| compound | space group | theory | remark | longitudinal speed of sound in a polycrystal [km/s] | transverse speed of sound in a polycrystal [km/s] | elastic Debye temperature [K] |
|---|---|---|---|---|---|---|
| Mg6In2N | No. 225 | PET-OMAD-S (machine-learned potential) | - | 4.702 | 2.575 | 319.9 |
| CaMgAl4 | No. 216 | PET-OMAD-S (machine-learned potential) | - | 5.891 | 2.945 | 363.9 |
| CuNiCo4 | No. 216 | MACE-MPA-0 (machine-learned potential) | - | 5.960 | 2.963 | 435.3 |
| Nb2CuSi2 | No. 71 | PBEsol | - | 6.980 | 3.938 | 537.0 |
| MgZnGe | No. 216 | PET-OMAD-S (machine-learned potential) | - | 4.192 | 2.121 | 267.9 |
| HfZr3N4Se2 | Cm | PBEsol | - | 6.076 | 3.357 | 452.5 |
| ZrTiTa2Mo6 | Amm2 | PBEsol | - | 5.375 | 2.635 | 347.8 |
| FeAu7 | No. 225 | EAM (force field) | not the ground state | 3.533 | 1.452 | 193.3 |
| Nb3Co | Fm-3m | MACE-MPA-0 (machine-learned potential) | - | 5.941 | 2.753 | 365.0 |
| Hf8Al3Pb | No. 89 | PBEsol | - | 4.059 | 2.243 | 272.1 |
| YAg | No. 221 | PET-OMAD-S (machine-learned potential) | - | 3.834 | 1.971 | 231.2 |
| Ti2IrNi3 | No. 166 | PBEsol | - | 6.036 | 3.227 | 457.5 |